SrAg2 (Fd-3m, cubic) | vdW-DF-cx | density of states N(E) averaged over approximately EF ± 0.2 eV: 0.677 states/eV per atom
Fe2Co2PdNi3 (Pmm2, orthorhombic) | PBE | density of states N(E) averaged over approximately EF ± 0.2 eV: 0.724 states/eV per atom | spin polarisation of the electronic states near the Fermi level: -56.89 % | maximum atom-resolved spin moment: 2.940 Bohr magnetons